Calculated properties

Ti3Ta2Nb3 (space group Immm); r2SCAN; Ti 3d partial density of states at the Fermi level per eV per Ti atom 1.24; Ta 5d partial density of states at the Fermi level per eV per Ta atom 1.06; Nb 4d partial density of states at the Fermi level per eV per Nb atom 1.22
Mg8RuPd2 (space group Immm); r2SCAN; Ru 4d partial density of states at the Fermi level per eV per Ru atom 0.92; Pd 4d partial density of states at the Fermi level per eV per Pd atom 0.11
Y3MnCo3 (space group C2/m); r2SCAN; Y 4d partial density of states at the Fermi level per eV per Y atom 0.22; Mn 3d partial density of states at the Fermi level per eV per Mn atom 0.17; Co 3d partial density of states at the Fermi level per eV per Co atom 0.26
CuSeF (space group P2/m); r2SCAN; Cu 3d partial density of states at the Fermi level per eV per Cu atom 0.61; Se 4p partial density of states at the Fermi level per eV per Se atom 0.44; F 2p partial density of states at the Fermi level per eV per F atom 0.15